First-principles data

Within r2SCAN with half a core hole, an O atom (of a hydroxyl; neighbours Ga at 1.96 Å (which has 5 O), Zn at 2.00 Å (4 O); H at 0.976 Å; 0.98 Å from the defect) at interstitial H (charge +1; as a hydroxyl; nearest metals Ga at 2.4 Å, Zn at 2.6 Å, Zn at 2.6 Å, Ga at 2.8 Å and Zn at 3.1 Å) in amorphous InGaZnO_x (In/Ga/Zn molar ratio 1/3/6) (broadening of 1 eV, energy axis shifted so the ZnO peak matches experiment) (remark: such values missed their lab check; a learned potential made the glass) is found to have a leading-edge position of the O K-edge XAS at σ_abs = 0.25 Mb of 533.66 eV, an absorption-weighted mean photon energy ⟨E⟩ at the O K edge from 528 to 548 eV of 540.16 eV, an O K-edge XANES peak energy (peak 1 of 3) of 535.8 eV, an O K-edge NEXAFS peak energy (2nd peak out of 3) of 539.3 eV and an energy position of peak 3 of 3 in the O K-edge absorption spectrum of 542.2 eV.
substitutional N on the O site near the interface of SiO2 on the polar faces of Al0.25Ga0.75N (5.5 Å deep in a-SiO2 on N-face Al0.25Ga0.75N (000-1), interface 2, 2 Si neighbours) was studied in HSE06 (remark: one site in one model; this method missed its lab check; includes rebonding), where its ΔQ = (Σ m_i ΔR_i²)^½ between charge states +1 and 0 equals 13.7 amu^½ Å.